evGW0@r²SCAN predicts that the (010) surface of RbHS (P21/m) (5.0 Å film) (remark: doubtful) has a computed lowest direct bandgap of 6.745 eV. SevenNet-l3i5 (machine-learned potential) gives Nb2O8ScY (I-4) a volume per atom of 12.1 Å^3/atom.